Computed values

| Compound | Space group | Method | Result |
|---|---|---|---|
| Hf-Cu-Zn compound Hf2CuZn | Fm-3m | r²SCAN | reflectivity at 450 nm 47 %; reflectivity at 550 nm 50 %; reflectivity at 633 nm 50 %; reflectivity at 650 nm 50 % |
| La5Tl3 | I4/mcm | r²SCAN | net spin moment with SOC 0.16 μB per formula unit |
| CsPdH2 (cesium palladium hydride) | Cmcm | r²SCAN | ρλ product along the least favorable axis 524 ×10⁻¹⁶ Ω m² |
| ordered K0.5Na0.5ZnP | P-3m1 | r²SCAN | volume per atom 21.9 A^3/atom |
| W-Fe compound WFe5 | P4/mmm | r²SCAN | imaginary part of the interband dielectric function at 0.5 eV 83; imaginary part of the interband dielectric function at 0.75 eV 52; imaginary part of the interband dielectric function at 1 eV 41; imaginary part of the interband dielectric function at 1.25 eV 35; imaginary part of the interband dielectric function at 1.5 eV 31; imaginary part of the interband dielectric function at 2 eV 23 |
| Nb13V3 | Amm2 | r²SCAN | Fermi-level density of states 1.02 per eV per atom |
| Na3Ho2SbSe6 | C2/m | r2SCAN+rVV10 | volume per atom 25.0 A^3/atom |
| La-Pt-Au-Sn compound La2Pt3AuSn4 | P-4m2 | r²SCAN | main component Vzz of the EFG tensor at La 3.56 ×10²¹ V/m²; asymmetry parameter of the electric field gradient at La 0.48; absolute value of eQV_zz/h at the lanthanum nucleus 17.7 MHz; highest NQR transition frequency for La 3.71 MHz |
| FrBa2Co2F9 | R3m | r2SCAN+U | effective density of states in the valence band at 300 K 4.3e+21 cm^-3; energy separation to the next valence band of the same spin 0.00 eV; separation of the valence-band edges of the two spin channels 0.00 eV |
| Y2ZrP3 (yttrium zirconium phosphide) | I4/mmm | r²SCAN | formation energy per atom -1.73 eV per atom |
| Nb-Rh-Pd compound NbRh2Pd2 | Cmcm | r²SCAN | reflectivity at 450 nm 66 %; reflectivity at 550 nm 63 %; reflectivity at 633 nm 62 %; reflectivity at 650 nm 62 % |
| C16H12ClNO2S | Cc | r2SCAN+rVV10 | me*[010] 9.1 mₑ; effective mass of electrons along the crystallographic c axis 18 mₑ |